When the (0001) surface of Pr2O2Se (P-3m1) (terminated by O over Pr) is calculated with r2SCAN, the outward displacement of the outermost O atoms relative to the slab centre is -0.04 angstrom. We ran r2SCAN on the (110) surface of Ti-Rh-Ir-Zn compound TiRhIrZn (F-43m) (terminated by TiRhIrZn over TiRhIrZn) and found that its scalar surface stress ½ Tr f (positive if tensile) is 3.2 N/m. When an O_As center in BaMgAsF (P4/nmm) (growth conditions giving the lowest defect formation energy) is calculated with r²SCAN with HSE06 band edges, the E_form at the VBM (q = +1) is -0.09 eV, the E_form at the VBM (q = 0) is 1.93 eV and the E_form at the VBM (q = -1) is 4.31 eV. When a Cu_i center in beta-CuSCN (P63mc) is calculated with r²SCAN with HSE06 band edges, the ZPL for capture of a valence-band hole (initial charge state -2) is 1.73 eV, the Franck–Condon shift for hole capture at charge -2 is 0.13 eV, the Eem (radiative h⁺ capture, initial charge -2) is 1.60 eV and the 300 K emission peak width (FWHM) for capture of a VBM hole by the -2 charge state is 0.19 eV. We ran HSE06 on a V_Ti center in strontium titanium oxide (SrTiO3) (R-3c) (remark: further charges may be stable; By its imaginary polar vibration the perfect crystal would distort at 0 K, and these numbers are for the undistorted form) and found that its E(2+/0) - E_VBM is 1.14 eV, its E_CBM - E(2+/0) is 2.27 eV, its E(0/4-) - E_VBM is 1.19 eV and its E_CBM - E(0/4-) is 2.21 eV. When N on Te's site in Cd4TeSe3 (R3m) (in the growth that favours it most) is calculated with r²SCAN+rVV10 with HSE06 band edges, the E_form at the VBM (q = 0) is 2.87 eV and the E_form at the VBM (q = -1) is 2.95 eV. We ran r2SCAN on the (10-110) surface of scandium hafnium nitride (ScHf4N5) (R-3m) (terminated by ScHf4N5 over ScHf4N5) and found that its E_vac − EF is 2.02 eV. We ran r²SCAN with HSE06 band edges on a V_N center in ZnGa2GeN4 (I-42m) and found that its 300 K emission peak width (FWHM) for capture of a VBM hole by the 0 charge state is 0.47 eV. When a Cl_O center in cubic Lu2O3 is calculated with HSE06, the ZPL for capture of a valence-band hole (initial charge state 0) is 4.86 eV, the Franck–Condon shift for hole capture at charge 0 is 1.23 eV, the average phonon energy ⟨ħω⟩ for hole trapping at a defect of charge 0 is 49 meV, the lower limit of the Huang-Rhys parameter for hole capture at q = 0 is 25.2, the classical hole capture barrier from the configuration coordinate diagram (initial charge 0) is 2.68 eV and the Eem (radiative h⁺ capture, initial charge 0) is 3.63 eV. We ran r²SCAN with HSE06 band edges on an Al_Si center in Na2HfSi2O7 (P-1) (site multiplicity 2, Wyckoff letter i, coordinates 0.27, 0.85, 0.85) and found that its no. of unpaired e⁻ (charge +2) is 1, its no. of unpaired e⁻ (charge +1) is 0.00, its no. of unpaired e⁻ (charge 0) is 1 and its no. of unpaired e⁻ (charge -1) is 0.00. When a N_P center in calcium indium phosphide (CaIn2P2) (P63/mmc) is calculated with HSE06, the E(0/-) - E_VBM is 1.07 eV and the E_CBM - E(0/-) is 0.05 eV. When a La_Ba center in barium bismuth oxide (Ba2Bi2O7) (Imma) (4a position with (x, y, z) = (0, 0, 0)) is calculated with HSE06 (remark: further charges may be stable), the E(+/0) - E_VBM is 1.42 eV and the E_CBM - E(+/0) is 0.01 eV. We ran r²SCAN+rVV10 on ordered Hg0.25Cd0.75Te (I-42m) and found that its E above hull is 3 meV/atom, its E_coh per atom is 2.27 eV/atom, its ρ is 6.28 g/cm3 and its formation energy per atom including spin-orbit coupling is -0.423 eV/atom. When the (001) surface of Pr2Ti2O5S2 (I4/mmm) (terminated by S over Pr, from the bulk band edges) is calculated with r2SCAN (remark: 4f levels left out), the E_vac − E_VBM is 6.35 eV. When the (110) surface of tetragonal SrSnO3 (I4/mcm) (terminated by O over Sn2O2, from the bulk band edges) is calculated with HSE06, the electron affinity χ is 3.31 eV. When a F_S center in Na3AsS3 (P213) (growth conditions giving the lowest defect formation energy) is calculated with r²SCAN with HSE06 band edges, the defect formation enthalpy with the Fermi energy at midgap is 1.34 eV.